| compound | space group | system | theory | remark | electron affinity (EA) [eV] | measured |
|---|---|---|---|---|---|---|
| bulk Janus 3R-MoSSe | - | sheet, 1 layer | optB88-vdW | doubtful | 3.98 | - |
| InGaSe2 | P-3m1 | sheet, 1 layer | HSE06@PBE | doubtful | 4.14 | - |
| monoclinic HfZrS4 | P2/m | sheet, 1 layer | DFT (LDA) | - | 5.55 | - |
| monoclinic scandium orthoaluminate (ScAlO3) | C2/m | (100) facet, 12.5 Å film | DFT-HSE06 | - | 1.53 | - |
| Li2HfO3 | C2/c | (010) surface, 4.5 Å film | DFT-PBE | - | 2.63 | - |
| 2H-stannic sulfide | - | sheet, 2 layers | PBE+D3(BJ) | - | 5.26 | SnS2 (P-3m1): electron affinity 4.16 eV (single crystal, 300 K, slight surface contamination, possible band bending, XPS and IPES) |
| monoclinic Pb5SnO6 | Pm | sheet, 1 layer | DFT (LDA) | doubtful | 2.19 | - |
| Sc2InN3 | - | (001) film, about 10 Å thick ({110} on the underlying cubic axes), with Y for the outermost Sc | DFT-PBEsol | - | 2.36 | - |